| crystal | space group | case | method | remark | result | experiment |
|---|---|---|---|---|---|---|
| Li$_{4}$Ge$_{4}$TaNb$_{3}$O$_{20}$ | Pm, #6 | - | SevenNet-l3i5 (machine-learned potential) | - | formation energy -2.22 eV per atom | - |
| Mo2SSe3 | C2/m | - | PBE0@PBE | - | calculated smallest direct gap 2.364 eV | - |
| tantalum pentoxide (010) | Pmmn, #59 | 6.6 Å film | DFT-PBE | - | mean distance to the nearest neighbour 1.937 Å; distance between the film's outermost nuclei 4.569 Å; shortest distance between two atoms 1.891 Å | - |
| Ga2SeS | P-3m1 | sheet, 1 layer | HSE06@PBE | - | calculated smallest direct gap 3.241 eV | - |
| BaAgAs | P6$_{3}$/mmc, #194 | $\mathrm{Va_{Ag}}$[0], 24-atom cell, from the pure elements | DFT (r2SCAN) | - | formation energy 0.60 eV | - |
| B19 MoIr (110) | - | 7.1 Å film | DFT-PBE | - | work function 4.51 eV | - |
| La$_{3}$CuGeSe$_{7}$ | P6$_{3}$, #173 | $\mathrm{Cu_{i}}$[0], 24-atom cell, from the pure elements | vdW-DF-C09 | doubtful: it includes the strain energy of another functional's geometry | formation energy 1.40 eV | - |
| B$_{2}$AlAsSb$_{2}$ | P3m1, #156 | $\mathrm{Sb_{As}}$[0], 24-atom cell, from the pure elements | DFT-PBE | doubtful: it includes the strain energy of another functional's geometry | formation energy 1.59 eV | - |
| rock-salt aluminum arsenide | - | - | DFT-PBEsol | - | bulk modulus 89 GPa | AlAs (zincblende, F-43m): bulk modulus 77 GPa |
| orthorhombic nickel germanide (100) | - | 8.1 Å film | DFT (LDA) | - | work function 4.87 eV | - |
| Ti2AuCu | P4mm | (110) surface, 6.8 Å film | DFT-PBEsol | - | work function 4.46 eV | - |
| In2GaAlO6 | Cm | - | DFT-PBE | doubtful: it includes the strain energy of another functional's geometry | formation energy -1.97 eV per atom | - |
| Rb$_{3}$K$_{3}$Au$_{2}$O$_{2}$ | P$\bar{4}$m2, #115 | - | DFT (LDA) | - | calculated gap between filled and empty levels 0.170 eV | - |
| TaGe$_{2}$Sb (11$\bar{2}$0) | R3m, #160 | 7.3 Å film | DFT-PBEsol | - | work function 4.65 eV | - |
| magnesium metasilicate (100) | C2/m, #12 | 10.3 Å film | SevenNet-l3i5 (machine-learned potential) | - | surface energy 0.93 J/m² | - |
| Zr3Al | - | (111) film, about 8 Å thick, with Cd for the outermost Al | DFT-PBEsol | - | work function 4.11 eV | - |
| ordered Hf$_{0.6}$Zr$_{0.4}$N | R$\bar{3}$m, #166 | - | DFT (LDA) | doubtful: it includes the strain energy of another functional's geometry | formation energy -2.40 eV per atom | - |
| Ge$_{4}$Te$_{3}$SSe$_{4}$ | - | atomically thin sheet | DFT-PBEsol | - | density of states within about 0.4 eV of the Fermi level 0.409 states/eV per atom | - |
| Al4As3P | Pm | - | hybrid DFT (HSE06) | - | calculated band gap 0.76 eV | - |
| ordered Ta$_{0.5}$Nb$_{0.5}$C (11$\bar{2}$0) | P$\bar{6}$m2, #187 | 5.5 Å film | DFT-PBEsol | - | surface energy 2.34 J/m² | - |
| TaMoN$_{2}$ | P$\bar{3}$m1, #164 | - | SevenNet-l3i5 (machine-learned potential) | - | lowest optical phonon at the zone centre (negative if imaginary) 39.65 cm⁻¹ | - |
| 1T-Nb2CS2 | P-3m1 | - | DFT (r2SCAN) | - | density of states within about 0.2 eV of the Fermi level 0.258 states/eV per atom | - |
| ordered NiGe$_{0.5}$Si$_{0.5}$ (100) | P2$_{1}$, #4 | 13.8 Å film | DFT-PBEsol | - | work function 4.65 eV | - |
| WNi | P4/mmm | (110) surface, 7.5 Å film | AM05 | doubtful: it includes the strain energy of another functional's geometry | surface energy 3.24 J/m² | - |
| Sc$_{2}$InAlN$_{4}$ (11$\bar{2}$0) | R$\bar{3}$m, #166 | 4.7 Å film | DFT (LDA) | - | calculated band gap 0.43 eV | - |
| NaCoF$_{4}$ (010) | Cmmm, #65 | 10.7 Å film | PBEsol+U | - | net magnetic moment 0.67 μB per atom | - |
| SnSSe | P2$_{1}$/m, #11 | atomically thin sheet, 2 layers | PBE+D3 | - | cleavage energy 0.33 J/m² | - |
| ordered HfSe$_{0.75}$S$_{1.25}$ | Cm, #8 | atomically thin sheet, 1 layer | r²SCAN+rVV10 | - | ionization potential 6.21 eV | - |
| ordered Zr$_{0.5}$Ti$_{0.5}$Si | Pmn2$_{1}$, #31 | - | DFT-PBEsol | - | formation energy -0.92 eV per atom | - |
| Ge3SnSi2N8 | Pm | - | DFT-PBEsol | - | density 4.832 g/cm³; mean distance to the nearest neighbour 1.799 Å; lattice constant a 8.034 Å; lattice constant b 3.078 Å; lattice constant c 8.061 Å; β of the conventional cell 119.5 ° | - |
| rutile tin dioxide (100) | P4$_{2}$/mnm, #136 | 11.9 Å film | DFT-PBEsol | - | surface energy 1.28 J/m² | - |
| InGaAlBP$_{4}$ | Cm, #8 | - | DFT-PBEsol | - | formation energy -0.21 eV per atom | - |